Compound, Case, Functional, Remark, "Core-level Ti 2p3/2 binding energy (from the Fermi level, calibrated to one measured line) [eV]"
bare C54-TiSi2(001), "surface Ti atom (bonded to 7 Si, and to S of the adsorbate; 0.1 Å below the adsorbate-free surface's top heavy atom) beside adsorbed atomic S, coverage 0.64 per nm²", RPBE ΔSCF on r2SCAN+rVV10 geometries, "its lab check passed, but had no case like this; the thin slab distorts; the surface is metastable, as it has a lower form; its calibration, in a metal, may not carry over", 453.86